First-principles data

We ran BEEF-vdW on TiTaNb2Co8 (space group P-4m2) and found that its density of states within about 0.4 eV of the Fermi level is 1.580 states/eV per atom, its spin polarisation near the Fermi level is -12.45 % and its largest spin moment on one atom is 0.503 μB.
We ran LAK on MgPtPdGe (space group F-43m) and found that its density of states within about 0.4 eV of the Fermi level is 0.422 states/eV per atom.
When a neutral Cu interstitial in Mg4NiCu2 (space group R-3m) (28-atom cell) is calculated with DFT (r2SCAN), the density of states within about 0.4 eV of the Fermi level is 0.363 states/eV per atom.
When MgFeCr4O8 (space group Imm2) is calculated with DFT (PBEsol), the density of states within about 0.4 eV of the Fermi level is 0.231 states/eV per atom, the spin polarisation near the Fermi level is -98.14 % and the largest spin moment on one atom is 3.175 μB.
When W2Co3Ni3 (space group R32) is calculated with DFT-LDA, the density of states within about 0.4 eV of the Fermi level is 0.889 states/eV per atom.
When Ca substituting for Ba in Ba2IrO4 (space group I4/mmm) (1 in 10) is calculated with r2SCAN+SOC, the density of states within about 0.4 eV of the Fermi level is 0.381 states/eV per atom.
When zirconium at the scandium position in Sc2IrCu (space group Fm-3m) (1 in 16) is calculated with HSEsol, the density of states within about 0.4 eV of the Fermi level is 0.467 states/eV per atom.
We ran r2SCAN+rVV10 on Ge substituting for S (site 1 of 2) in TaS2 (space group R-3m) (25% Ge) and found that its density of states within about 0.4 eV of the Fermi level is 0.469 states/eV per atom.
When Sn substituting for Si (5-fold site) in Sr2Pt4NiSi3 (space group P-4m2) (1 in 12) is calculated with DFT (PBEsol), the density of states within about 0.4 eV of the Fermi level is 0.645 states/eV per atom.
We ran r2SCAN+SOC on germanium at the indium position in indium bismuthide (space group P-6m2) (1 in 18) (remark: doubtful: the cells may differ in a second way, such as a distortion that only some of them made, so their differences needn't come from the stated change) and found that its density of states within about 0.4 eV of the Fermi level is 0.497 states/eV per atom.
When lutetium at the lanthanum position in LaRuGeSi2 (space group I4mm) (1 in 9) is calculated with DFT (r2SCAN), the density of states within about 0.4 eV of the Fermi level is 0.354 states/eV per atom.
We ran vdW-DF-cx on Zr substituting for Ta (14-fold site) in Ta2Se (space group P4/nmm) (1 in 16) and found that its density of states within about 0.4 eV of the Fermi level is 0.562 states/eV per atom.
We ran DFT (r2SCAN) on zirconium at the titanium position in MgTi3N (space group R-3m) (1 in 21) and found that its density of states within about 0.4 eV of the Fermi level is 0.703 states/eV per atom.
We ran DFT (PBEsol) on ScTaCr4 (space group F-43m) and found that its density of states within about 0.4 eV of the Fermi level is 0.664 states/eV per atom.
We ran vdW-DF-cx on Ba2Ir2S3O (space group Pm) and found that its density of states within about 0.4 eV of the Fermi level is 0.437 states/eV per atom.
We ran r2SCAN+SOC on Ti3Sn (space group Pm-3m) and found that its density of states within about 0.4 eV of the Fermi level is 1.305 states/eV per atom.
We ran DFT (PBEsol) on sodium at the niobium position (site 1 of 2) in monoclinic Nb6C5 (1 in 18) and found that its density of states within about 0.4 eV of the Fermi level is 0.298 states/eV per atom.
We ran hybrid DFT (HSE06) on Sr2Au3Ga6 (space group P31m) and found that its density of states within about 0.4 eV of the Fermi level is 0.352 states/eV per atom.
When Fe substituting for Ni (next to 7 Al, 1 Cu and 6 Ni) in Ni6CuAl5 (space group C2/m) (1 in 12) is calculated with DFT (r2SCAN), the density of states within about 0.4 eV of the Fermi level is 0.520 states/eV per atom.
When zinc at the palladium position (site 2 of 4) in MgHf2Pd9 (space group P4/mmm) (1 in 18) is calculated with TM, the density of states within about 0.4 eV of the Fermi level is 0.310 states/eV per atom.
We ran BLYP on Pt2Pd5Al (space group Pbam) and found that its density of states within about 0.4 eV of the Fermi level is 1.025 states/eV per atom.
We ran HSEsol on TiZn6 (space group R-3m) and found that its density of states within about 0.4 eV of the Fermi level is 0.355 states/eV per atom.
We ran DFT (PBEsol) on Mn3CuIn4 (space group I4/mmm) (remark: not the ground state) and found that its density of states within about 0.4 eV of the Fermi level is 0.608 states/eV per atom, its spin polarisation near the Fermi level is -27.00 %, its highest zone-centre vibration of the computed cell is 238.0 cm⁻¹ and its largest spin moment on one atom is 3.115 μB.
We ran DFT (PBEsol) on Pt2Si (space group P31m) and found that its density of states within about 0.4 eV of the Fermi level is 0.195 states/eV per atom.